Calculated properties

DFT-r2SCAN predicts that CsNaPdSi<sub>2</sub> [P-6m2, hexagonal] (remark: doubtful) has a total (electronic + ionic) dielectric constant of 12.0.
vdW-DF-C09 gives MgLaNi<sub>2</sub>Ga<sub>2</sub> [P-3m1, trigonal] (+0.8% isotropic strain within the (0001) plane) a mean atomic volume of 17.9 Å³ per atom.
DFT-PBEsol predicts that MnFe2CoNi [Fmm2] (-1% uniaxial strain along [010]) has a lattice parameter a of 2.870 Å, a b lattice parameter of 3.825 Å, a unit-cell parameter c of 19.41 Å, a crystal density of 8.862 g/cm3, an average nearest-neighbor distance ⟨d<sub>NN</sub>⟩ of 2.391 Å and a minimum first-shell distance around Fe of 2.391 Å.
r2SCAN+rVV10 predicts that SnMoSSe3 [Pm] has an average distance from the Mo site to its 6 nearest neighbors of 2.520 Å.
DFT-PBEsol gives CoNi<sub>2</sub>Pd [P4/mmm, tetragonal] a lattice parameter a of 2.563 Å, a unit-cell parameter c of 7.015 Å, a crystal density of 10.19 g/cm3, an average nearest-neighbor distance ⟨d<sub>NN</sub>⟩ of 2.461 Å, a minimum first-shell distance around Co of 2.427 Å and a longest Co bond length in the first coordination shell of 2.563 Å.
WC gives In<sub>2</sub>AlN<sub>3</sub> [P3m1, trigonal] a computed band gap of 0.33 eV.
DFT-PBEsol gives Pb3Sn2HgS6 [C2/m] (remark: doubtful: the gap is so narrow that the bands may be crossed or inverted) a computed lowest direct band-gap energy E<sub>dir</sub> of 0.042 eV.
rVV10 gives Ti<sub>2</sub>SSe<sub>3</sub> [P2/m, monoclinic] an E<sub>form</sub> of -1.04 eV/atom.
LAK gives B2 HfRu (-1.5% uniaxial strain parallel to [111]) a computed band gap of 0.00 eV.
DFT-r2SCAN predicts that Mg<sub>2</sub>BiSbO<sub>6</sub> [R-3, rhombohedral] has a mean atomic volume of 12.6 Å³ per atom.
PET-OMAD-S (machine-learned potential) predicts that CsIn<sub>3</sub> [I-4m2, tetragonal] ([001] axis strained by -1.5%, remaining dimensions unchanged) has an E(ε) − E(0) of 1.223 meV/atom and an applied uniaxial stress (σ > 0 for tension) of -0.771 GPa.
DFT (LDA) gives V<sub>4</sub>Al [Fmmm, orthorhombic] a DOS within ~0.2 eV of E<sub>F</sub> of 1.389 states/eV per atom.
HSEsol predicts that Ti<sub>4</sub>Pd<sub>2</sub>Si<sub>3</sub>Ge [Amm2, orthorhombic] has a DOS within ~0.2 eV of E<sub>F</sub> of 0.327 states/eV per atom.
r2SCAN+D3(BJ) predicts that Ca6SO2Br6 [P-31m] has a reciprocal of the direction-averaged inverse hole effective mass of 1.164 m_0, an arithmetic mean of the Voigt and Reuss shear moduli of 13.45 GPa, a Young's modulus (Voigt–Reuss–Hill average) of 34.68 GPa, an elastic modulus C<sub>11</sub> of 69.72 GPa and an elastic modulus C<sub>12</sub> of 27.38 GPa.
BLYP gives Sc<sub>3</sub>CP [Cmcm, orthorhombic] (remark: doubtful: it includes the strain energy of another functional's geometry) an E<sub>form</sub> of -0.98 eV/atom.
DFT-r2SCAN gives KAu<sub>2</sub>AsO<sub>4</sub> [I222, orthorhombic] an E<sub>form</sub> of -0.93 eV/atom.